Calculated properties

We ran r²SCAN+rVV10 on triclinic C₄H₆N₂O₇SSr [P-1] and found that its number of 1s electrons per hydrogen atom in filled states is 0.4, its occupied H 1s band centre relative to the VBM is -6.58 eV, its number of 3p electrons per sulfur atom in filled states is 3.2 and its occupied S 3p band centre relative to the VBM is -3.52 eV.
When tetragonal MnGaGe [P4/nmm] is calculated with r2SCAN, the V_zz at the Mn nucleus is -0.82 ×10²¹ V/m², the electric field gradient asymmetry η at the manganese nucleus is 0.00, the unsigned quadrupole coupling constant (QCC) of Mn is 6.55 MHz, the max. NQR freq. (Mn) is 1.96 MHz, the V_zz at the Ga nucleus is -6.27 ×10²¹ V/m² and the electric field gradient asymmetry η at the gallium nucleus is 0.00.